First-principles data

crystal & space group & case & theory & result \\
\hline
rocksalt titanium carbide & Fm-3m & (0 0 1) surface plane, 13.0 Å thick film & PBE & mean NN distance 2.126 Å; distance between the top and bottom atomic planes of the slab 10.91 Å; smallest interatomic separation 2.078 Å \\
Pb3 S1 Se2 Sn1 Te1 & Pmmm & neutral Te antisite on the S site, 32-atom host supercell & PBEsol & mean radial shift ⟨Δr⟩ of the defect's first neighbours (negative if inward) 0.122 Å; greatest distance moved by any host atom 0.126 Å \\